{"formula": "Co3In7", "sg": "Im-3m", "case": "neutral Co-on-In antisite (7-fold site), 40-atom cell", "xc": "r²SCAN+rVV10", "DOS within ~0.4 eV of E_F [states/eV per atom]": 0.501, "spin polarisation near the Fermi level [%]": -52.91, "net spin magnetization integrated over the cell [μ_B]": 16.41, "max. atomic spin moment m_s [μ_B]": 2.117}
{"formula": "Mo2 S5 Te1 W1", "case": "neutral vacant S site (site 5 of 5) in a sheet, 27-atom host supercell", "xc": "TASK", "remark": "doubtful", "electron affinity [eV]": 4.0}
{"formula": "Ag1 Mn1 S4 Ti1", "sg": "Imma", "case": "neutral Ti antisite on the Mn site, 28-atom host supercell", "xc": "hybrid DFT (HSE06)", "DOS within ~0.4 eV of E_F [states/eV per atom]": 0.193, "spin polarisation near the Fermi level [%]": 10.07, "net spin magnetization integrated over the cell [μ_B]": 4.804, "max. atomic spin moment m_s [μ_B]": 4.116}
{"formula": "Mg1 O6 W1 Zn2", "sg": "R3", "case": "neutral vacant Zn site (3-fold site), 40-atom supercell, elemental reference states", "xc": "DFT (r2SCAN)", "remark": "doubtful: it includes the strain energy of another functional's geometry", "E_f [eV]": 5.4}